{"compound": "Ra2OSe", "space_group": "No. 59", "method": "DFT (r2SCAN)", "calculated least direct gap [eV]": 2.44}
{"compound": "Mg2HgF6", "space_group": "No. 12", "method": "hybrid DFT (HSE06)", "calculated least direct gap [eV]": 4.68, "density [g/cm³]": 4.99}
{"compound": "NaNiTiF7", "space_group": "Imma", "method": "DFT (r2SCAN)", "calculated least direct gap [eV]": 2.32}
{"compound": "CaBiO2Cl", "space_group": "No. 11", "method": "hybrid DFT (HSE06)", "calculated least direct gap [eV]": 4.60}
{"compound": "Pb2O3 (lead sesquioxide)", "space_group": "No. 54", "method": "hybrid DFT (HSE06)", "calculated least direct gap [eV]": 1.02}
{"compound": "RbSnF3", "space_group": "No. 160", "method": "HSE06+D3", "calculated least direct gap [eV]": 4.58, "density [g/cm³]": 4.13, "energy above competing phases [meV/atom]": 89}
{"compound": "KGa(SO4)2 (potassium gallium sulfate)", "space_group": "No. 147", "method": "hybrid DFT (HSE06)", "calculated least direct gap [eV]": 7.20, "density [g/cm³]": 3.05, "energy above competing phases [meV/atom]": -38}
{"compound": "K2FeO(PO4)", "space_group": "No. 4", "method": "r2SCAN+U", "calculated least direct gap [eV]": 3.32}